compound	case	functional	remark	result
gaseous Mo(NH2)	name: amidomolybdenum	ωB97M-V without VV10//ωB97X-D3(BJ)	a structure keeps a stray imaginary mode	dipole moment 1.18 D
Ca + Os system (two neutral atoms in free space)	lowest electronic state found, positive if the Os end is positive	scalar-relativistic r2SCAN	-	dipole moment (0.3 Å apart) 4.54 D; dipole moment (0.35 Å apart) 3.58 D; dipole moment (0.4 Å apart) 2.77 D; dipole moment (0.45 Å apart) 1.28 D; dipole moment (0.5 Å apart) -0.37 D; dipole moment (0.6 Å apart) -1.08 D